[SevenNet-l3i5 (machine-learned potential)] BeAg2TiS4 in I-42m: E_f = -0.72 eV/atom
[SCAN+rVV10] Hg2SnGeP4 in I-4: E_f = 0.02 eV/atom
[optB86b-vdW] SrMgPdSnGe in C2221: E_f = -0.60 eV/atom
[rSCAN] KCdCl2Br in P4/mmm: E_f = -1.60 eV/atom
[HSE06] LaInC in P4/nmm: E_f = 0.44 eV/atom
[PET-OMat-S (machine-learned potential)] MgPb2SnTe3S in Pm: E_f = -0.52 eV/atom
[r2SCAN+SOC] Ir4Bi4TeSe3 in R3 (remark: doubtful: it includes the strain energy of another functional's geometry): E_f = -0.24 eV/atom
[LDA] VMo3N4 in P-3m1: E_f = -1.02 eV/atom
[PBEsol] LuRhH6 in R-3m: E_f = -0.41 eV/atom
[LDA] AuInSn in Ima2 (remark: doubtful: it includes the strain energy of another functional's geometry): E_f = -0.13 eV/atom
[PBEsol] Mg3Mn2FePt6 in Cmmm (remark: not the ground state; doubtful: it relaxed to a cell whose proportions differ from the given one's by over 8%): E_f = -0.50 eV/atom
[HSE06] CdSnAs2 in P-4m2 (remark: doubtful: it includes the strain energy of another functional's geometry): E_f = -0.18 eV/atom; vs experiment: CdSnAs2 (I-42d): formation enthalpy -60.7 kJ/mol
[PET-OMat-S (machine-learned potential)] MoPt8 in I4/mmm: E_f = -0.21 eV/atom
[HSE06] SrMg2Al2 in I4/mmm: E_f = -0.01 eV/atom
[PBEsol] Ta4CN3 in P2/m: E_f = -1.11 eV/atom
[r2SCAN] Cs2Li2SSe in P4mm: E_f = -1.39 eV/atom